Calculated properties

1. AgC2N2H4S in P-1, no. 2, P dopant on a N site (2-fold site), sublattice concentration 1/12: SCAN (remark: doubtful: it includes the strain energy of another functional's geometry) substitution energy E_sub 1.5 eV
2. In2Ga4As3Sb3 in P31m, no. 157, Al dopant on an In site, sublattice concentration 1/6: MACE-MPA-0 (machine-learned potential) substitution energy E_sub -0.2 eV
3. alpha-WP2, Nb dopant on a W site, sublattice concentration 1/12: r²SCAN+SOC (remark: doubtful: it includes the strain energy of another functional's geometry) substitution energy E_sub -1.1 eV
4. wolframite-type ScTaO4 in P2/c, Re substituting for Ta, 1 in 4: r²SCAN+D3(BJ)-ATM substitution energy E_sub 5.9 eV
5. Ca3PdAg2 in P4/mmm, no. 123, Pt dopant on a Pd site, sublattice concentration 1/4: DFT-HSE06 substitution energy E_sub -0.4 eV
6. YPd6Ga4 in P-6m2, no. 187, Zn dopant on a Ga site (9-fold site), sublattice concentration 1/12: DFT-HSE06 (remark: doubtful: it includes the strain energy of another functional's geometry) substitution energy E_sub 0.7 eV
7. TiNi4Cu3 in Fmmm, no. 69, vanadium dopant on a Ti site, sublattice concentration 1/4: DFT-r2SCAN substitution energy E_sub 0.8 eV
8. Sc4AuZn3 in P4/mmm, Mg substituting for Zn (site 3 of 3), 1 in 12: PET-MAD-S 1.6 (machine-learned potential) substitution energy E_sub 0.8 eV
9. La2IrPt3Ga4 in C222, no. 21, Pb dopant on a Ga site (site 2 of 3), sublattice concentration 1/12: DFT-HSE06 (remark: doubtful: it includes the strain energy of another functional's geometry) substitution energy E_sub 1.2 eV
10. In5Al2PAs6 in Imm2, no. 44, Sn dopant on an In site (site 2 of 5), sublattice concentration 1/10: r²SCAN+D3(BJ)-ATM substitution energy E_sub 1.4 eV
11. ScGe2 in Cmcm, no. 63, Ga dopant on a Ge site (next to 2 Ge and 6 Sc), sublattice concentration 1/36: DFT-PBEsol substitution energy E_sub 0.4 eV
12. W4Se3Te5 in P3m1, I substituting for Te (site 3 of 5), 1 in 15: optB88-vdW (remark: doubtful: it includes the strain energy of another functional's geometry) substitution energy E_sub 1.0 eV
13. SrNiSi3 in I4mm, no. 107, Al dopant on a Si site (5-fold site), sublattice concentration 1/27: DFT-PBEsol substitution energy E_sub 0.4 eV
14. YSc3In2N6 in P-3m1, no. 164, Ge dopant on an In site, sublattice concentration 1/8: PET-MAD-S 1.6+D3(BJ) (machine-learned potential) substitution energy E_sub 1.1 eV
15. Hg2Zn6S5Se3 in R3m, Cl substituting for Se (site 1 of 3), 1 in 9: vdW-DF-C09 (remark: doubtful: it includes the strain energy of another functional's geometry) substitution energy E_sub 0.7 eV
16. SrAgO2 in P4/mmm, no. 123, Au dopant on an Ag site, sublattice concentration 1/8: DFT-r2SCAN substitution energy E_sub -0.1 eV